Computed values

* monoclinic Gd2O5Si (P21/c, No. 14): HSE06 calculated maximum gap around the Fermi energy 6.338 eV, calculated gap between the highest occupied and lowest unoccupied levels 6.338 eV, largest on-site spin moment 6.881 μ_B [measured: band gap = 5.95 eV (monoclinic, single crystal)]
* hexagonal Ca3STe2 (P63/mmc, No. 194), neutral Te-on-S antisite, 36 atoms/cell: HSE06 calculated maximum gap around the Fermi energy 2.350 eV, calculated gap between the highest occupied and lowest unoccupied levels 2.350 eV